DFT results

[DD-PBE0] N_O defect in a-In-Ga-Zn-O with a cation ratio of In:Ga:Zn = 2:1:3, at an O site originally bonded to Ga at 1.87 Å, Zn at 1.97 Å, Zn at 2.02 Å, Zn at 2.20 Å, Fermi level at the conduction band minimum, against ½N2 and ½O2 (remark: a learned potential made the glass; not checked against measurements, and a related check on crystals missed; a single hole may be bound too weakly; one site in one model): formation energy of the defect in the 0 charge state = 4.84 eV
[r²SCAN+rVV10] a-SiO2 with 4.1 surface OH sites per nm², band of the rock of CH3 bonded to N (the 3rd highest in wavenumber of 4 such; one mode per cell) at the reacting site before the step O-H* + O-SiMe2(NMe2)* → (O)2SiMe2* + HNMe2 (earlier: SiMe2(NMe2)2 binds at O-H and loses NMe2 as HNMe2), 1.5 nm² cell (remark: one small patch, and a learned potential made the glass): contrib. of named motion to band = 78 %
[RPBE] the (22-45)[1-100] symmetric tilt grain boundary in hcp Hf (remark: not checked against measurements; may depend on the cell's size; the boundary is a wide layer): work of separation, W_sep = 2.86 J/m²
[r²SCAN+rVV10] hydroxylated monoclinic HfO2(-111), with 2.3 terminal OH and 2.3 bridging OH per nm², reaction O-H* + MoO2Cl2 → O-MoO2Cl* + HCl (first ligand exchange), 1.31 nm² cell: product-state bond length of the newly formed Mo–O bond = 1.78 Å
[PBE0-D3(BJ) on r²SCAN+rVV10 geometries] glassy GeS2, reaction S-S + HF → S-F + H-S of one molecule with one S-S bond, at one 2.06 Å bond picked for a low transition state, with the attacked S bonded to 2 S, and the leaving S to 1 S and 1 Ge at an angle of 96° to the bond (remark: barely checked against measurements; a learned potential made the glass; other bonds change too; probably about 0.2 eV too low, to judge by coupled cluster on molecules): relative TS energy ΔETS (w.r.t. the gas-phase reactant and guest-free glass) = 2.15 eV, E_act with respect to the molecule's most favorable state next to the bond = 2.40 eV
[HSE06 ΔSCF on r²SCAN geometries] low-density amorphous InGaZnO4 (4.75 g/cm³), In atom (with a share of the trapped electrons; neighbours O at 2.12, 2.14, 2.16 and 2.33 Å; nearest metal In at 2.90 Å; 3.68 Å from the defect) at an O vacancy holding one H (charge -1; as H on metal; the missing O was bonded to 3 In; nearest metals In at 2.0 Å, In at 2.2 Å, In at 2.3 Å, Ga at 3.2 Å and Zn at 3.6 Å) (remark: not checked against measurements; a learned potential made the glass; it may ionize in a larger cell; metals trap two of the electrons, and in HSE06 such forms are almost never as stable as charge +1; without the cell's charged background, about 0.2 eV higher per unit of positive charge): In 3d BE shift vs. mean In BE of the defect-free film = -0.86 eV
[transition-state theory on r²SCAN+rVV10 (no better than guessing on published processes)] pair of bare Pt(111) and, as its reference, amorphous SiO2 with 4.1 OH/nm², initial uptake of bis(cyclopentadienyl)dimethylhafnium with no inhibitor, precursor at 10 Pa (remark: this method missed its lab check on sticking probabilities; first steps on ideal surfaces, not a film's selectivity; one patch of a glass that a learned potential made; the slab has a lower form; this approach missed its lab check on selectivity; uptake on Pt(111) may be too high): orders of magnitude by which uptake on Pt(111) is faster than on SiO2 at 150 °C = 0.0, orders of magnitude by which uptake on Pt(111) is faster than on SiO2 at 250 °C = 0.0, orders of magnitude by which uptake on Pt(111) is faster than on SiO2 at 350 °C = 0.3
[scalar-relativistic LDA] an isolated pair of neutral As and Re atoms, lowest electronic state found, relative to the separate atoms (remark: not checked against measurements; lacks spin-orbit coupling, which matters here): interatomic potential at 1.6 Å = 6.774 eV, interatomic potential at 1.8 Å = -1.483 eV, interatomic potential at 2 Å = -4.232 eV, interatomic potential at 2.2 Å = -4.537 eV
[r²SCAN+rVV10] Ru(0001), with a quarter layer of O in hcp hollows (2×2), F atom (bonded to C; one of 6 alike) of intact adsorbed hexafluorobutadiene, coverage 0.99 per nm² (remark: at best metastable, as a reacted form is lower; a bond of the surface opens): F–C bond length = 1.38 Å, height above the topmost non-hydrogen atom of the adsorbate-free surface = 1.4 Å
[B3LYP-D4/C-PCM] transition state in the aqueous cleavage of the Si-O bond of Si(OSiH3)(CH3)2-OSiH3 (a cluster model of a low-k organosilicate) by H3PO4, 3 further explicit waters, etchant at 1 mol/L, direct path with no adduct; at this point: Si-O forms, Si-O breaks and 4 H transfers: Si–O(leaving group) distance = 1.842 Å, imaginary-mode frequency νi (magnitude) = 250 cm-1, forming Si–O bond distance = 2.029 Å, bond angle between the attacking and departing groups = 172 °
[r²SCAN with HSE06 band edges] m-zirconia, calcium substitutional on zirconium (remark: a further charge may be stable): q_max (stable charge states) = 0.00 e, minimum stable charge q_min = -2 e
[PBEsol + Boltzmann transport with a constant mean free path] LaRuSi2 [P21/m], r2SCAN structure, axes b < a < c (remark: the same calculation in r2SCAN missed its lab check; a component's sign depends on the scattering that is assumed): ordinary ⟨RH⟩ (295 K, B → 0, orientation average) = 1.70 ×10⁻¹⁰ m³/C
[harmonic transition-state theory on optB88-vdW//rev-vdW-DF2] C2H6* → 2 CH3* on Rh(111) (remark: the same calculation in rev-vdW-DF2 missed its lab check on barriers): log10 of the forward rate constant in s⁻¹ at 200 °C = -9.1, log10 of the forward rate constant in s⁻¹ at 300 °C = -5.5, log10 of the forward rate constant in s⁻¹ at 400 °C = -3.0, log10 of the reverse rate constant in s⁻¹ at 300 °C, per site at unit coverages = -1.4, base-10 logarithm of the reactive sticking coefficient at 300 °C = -16.7
[RPBE at r²SCAN's lattice] Si (silicon), interstitial silicon, charge -1, C2v symmetry, local vibrational mode: the only one, mainly a stretch of Si-Si: harmonic vibrational frequency (64-site supercell, single k-point) = 538 cm-1
[rev-vdW-DF2] splitting of chemisorbed CH3CH2CH2 into adsorbed CH3CH2CH and a hydrogen adatom on Si-terminated Mo3Si(110) (remark: this method missed its lab check): activation energy (Ea) relative to the adsorbed reactant state = 0.89 eV
[transition-state theory on rev-vdW-DF2//r²SCAN+rVV10] H-covered Si(110) surface, apart from the reacting sites, reaction SiHCl3(g) → SiHCl2* + Cl* (dissociative adsorption) at two bonded surface atoms (bare Ge and bare Ge), 1.25 nm² cell (remark: r2SCAN+rVV10 missed its lab check on barriers): log10 k (s⁻¹) for barrier crossing from the adsorbed state, 800 °C = 9.5, log10 k (s⁻¹) for barrier crossing from the adsorbed state, 1000 °C = 9.8
[r2SCAN] H at the Mo(110)/TiN(111) coincidence interface with Ti-terminated TiN, one solute atom per 0.98 nm², matched at 14:13 surface cells, rotated by 0.8°, TiN strained by 0.2% and -2.7% (remark: not checked against measurements; an idealized interface, with no sites tried inside the TiN): ΔEFS of an interstitial solute, bulk Mo site to TiN fracture surface (negative if bound) = -1.93 eV
[ωB97M-V//ωB97X-D3(BJ)] gaseous Ru(PhEt)(cod), name: (1,5-cyclooctadiene)(ethylbenzene)ruthenium (remark: not checked against measurements): first vertical ionization energy = 6.63 eV, first adiabatic ionization energy = 5.98 eV
[LAK on r²SCAN geometries] amorphous Ga-Zn-O with Ga:Zn = 1:2, Zn atom (bonded to 5 O at 1.94 to 2.15 Å), defect-free, quenched sample 2 (remark: such values missed their lab check; a learned potential made the glass): zinc-67 quadrupolar coupling C_Q = -16.0 MHz
[r²SCAN+rVV10] freestanding 2H-phase WS2 monolayer with one W atom replaced by Nb under 2% in-plane biaxial tension (remark: such values missed their lab check): (+/0) level relative to the valence band maximum = -0.29 eV, (+/0) level's depth below the conduction band minimum = 1.76 eV, defect level ε(+1/0) with respect to the vacuum level = -6.10 eV, (0/-) level relative to the valence band maximum = 0.51 eV, (0/-) level's depth below the conduction band minimum = 0.96 eV, defect level ε(0/-1) with respect to the vacuum level = -5.31 eV
[r2SCAN] RhSi (rhodium silicide) [P213], Si_Rh antisite paired with an Rh interstitial, lowest such form found: ΔV_rel, 128-site supercell = 22.8 Å³, Bader charge of the Si antisite atom = 0.95 e, Bader charge of the Rh interstitial = -2.02 e
[harmonic transition-state theory on optB88-vdW//rev-vdW-DF2] Al(CH3CH(CH2)CH3)(CH3)* decomposition to Al(CH3CH(CH2)CH3)* and CH3* on aluminum-terminated Al3Ti(110) (remark: the same calculation in rev-vdW-DF2 missed its lab check on barriers; no saddle, as the path falls straight to the products): log10 of the forward rate constant in s⁻¹ at 200 °C = 11.3, log10 of the forward rate constant in s⁻¹ at 300 °C = 11.4, log10 of the forward rate constant in s⁻¹ at 400 °C = 11.5, log10 of the reverse rate constant in s⁻¹ at 300 °C, per site at unit coverages = 11.1
[rev-vdW-DF2] CH3C/IrSi(011), Si-terminated (axes b < a < c), 1.57 nm² cell (remark: not checked against measurements): average formation energy per adsorbed species at 0.6 per square nanometre, relative to CH4 and H2 in the gas phase = 2.14 eV, average formation energy per adsorbed species at 2.5 per square nanometre, relative to CH4 and H2 in the gas phase = 2.13 eV
[r²SCAN with semicore states] amorphous mixed oxide of indium, gallium and zinc in the atomic proportions 3:1:2, O atom (bonded to 2 Ga and 1 Zn at 1.83 to 1.94 Å) (the higher in coupling of 2 such), defect-free, quenched sample 4 (remark: such values missed their lab check; a learned potential made the glass): ¹⁷O quadrupolar coupling constant C_Q = 5.63 MHz
[r2SCAN] amorphous mixed oxide of indium, gallium and zinc in the atomic proportions 1:1:2, Zn atom (bonded to 4 O at 1.92 to 2.01 Å), defect-free, quenched sample 2 (remark: such values missed their lab check; a learned potential made the glass): zinc-67 quadrupolar coupling C_Q = 21.1 MHz, electric field gradient asymmetry parameter = 0.66
[HISS] interstitial oxygen in amorphous indium gallium zinc oxide (In:Ga:Zn = 2:3:1), at a site where it rests at charge 0 as a peroxide ion, with O bonded to Ga at 1.94 Å, In at 2.25 Å, Ga at 2.29 Å, and O bonded to In at 2.21 Å, In at 2.35 Å (remark: a learned potential made the glass; not checked against measurements, and a related check on crystals missed; one site in one model): (0/2-) level's depth below the conduction band minimum = 1.42 eV, (0/2-) level relative to the valence band maximum = 2.05 eV
[r2SCAN] cubic scandium oxide [Ia-3], nitrogen substitutional on oxygen, charge -1 (remark: such values missed their lab check, which had only other elements): initial-state Sc 2p BE shift vs. pristine bulk (one atom, 2.0 Å from defect center) = -0.75 eV, initial-state ΔEB(Sc 2p) w.r.t. perfect crystal (avg. of 2 atoms at r = 2.1 Å from defect center, lower-valued of 2 site types at this r) = -0.77 eV, initial-state chemical shift of the scandium 2p binding energy, referenced to the perfect lattice, for the atom with the higher value of 2 distinct kinds lying 2.1 Å from the centre of the defect = -0.67 eV
[harmonic transition-state theory on optB88-vdW//rev-vdW-DF2] the reaction Mo(CH2CHCH2)(CO)* → Mo(CH2CHCH2)* + CO* on Mo(321) (remark: the same calculation in rev-vdW-DF2 missed its lab check on barriers; the saddle has no imaginary mode on a rigid slab): log10 of the forward rate constant in s⁻¹ at 200 °C = 4.4, log10 of the forward rate constant in s⁻¹ at 300 °C = 5.8, log10 of the forward rate constant in s⁻¹ at 400 °C = 6.9, log10 of the reverse rate constant in s⁻¹ at 300 °C, per site at unit coverages = 8.6
[r²SCAN+rVV10//rev-vdW-DF2] Al(dmap)I2 adsorbed on Al/Ni-terminated NiAl(110), dmap: 1-dimethylamino-2-propoxide (remark: the same calculation in rev-vdW-DF2 missed its lab check; a bond is so stretched that an adsorbate may be little more than its pieces; some starts fell apart, so it may be short-lived): surface binding energy of the adsorbate, Eb (negative if bound) = -1.97 eV, formation energy (against Al(s), CH4(g), H2O(g), NH3(g), HI(g) and H2(g)) = -0.86 eV
[rev-vdW-DF2 on r²SCAN+rVV10 geometries] single Al atom on freestanding 1T-PtS2 monolayer with one S vacancy in the top S layer (remark: the same calculation in r2SCAN+rVV10 missed its lab check; may not be converged): transition-state energy for penetration relative to the free atom = -1.43 eV, energy difference between the penetration transition state and an adatom on the pristine sheet, positive if the transition state is higher = 0.30 eV
[rev-vdW-DF2 on r²SCAN+rVV10 geometries] Nb single atom on freestanding graphene with a one-hexagon pore whose 6 edge atoms are singly passivated by F (remark: the same calculation in r2SCAN+rVV10 missed its lab check): transition-state energy for penetration relative to the free atom = -1.59 eV, energy difference between the penetration transition state and an adatom on the pristine sheet, positive if the transition state is higher = -0.12 eV
[DLPNO-CCSD(T)/CBS//B3LYP-D4 plus ωB97M-V/SMD solvation with no outer waters] aqueous equilibrium [SiO(OH)3]⁻ + C6H5NO2 ⇌ [Si(C6H4NO2)(OH)4]⁻, ligand, in any protonation state: picolinate (remark: not checked against measurements, and ωB97M-V/SMD's mean absolute error on binding constants is 8.1 log units): logarithmic equilibrium constant log K at 25 °C = -2.3